DFT results

Compound  Symmetry  Case  Functional  Result
Mn3Cu3Se8  No. 166  parallel spin configuration  HISS  maximum local spin moment 3.750 μ_B
NbMoWSSe5  No. 8  +3.6% biaxial strain in (001), no Poisson relaxation  r2SCAN+D3(BJ)  mean NN distance 2.519 Å; min. Se–1NN distance 2.555 Å; longest Se bond length in the first coordination shell 2.630 Å
U2RhC2  No. 139  -  MACE-MPA-0 (machine-learned potential)  lowest zone-center optical phonon frequency (negative if imaginary) 82.76 1/cm
Li2UO4  No. 139  -  revTPSS  direction-averaged hole mass mh (harmonic mean) 3.680 m_0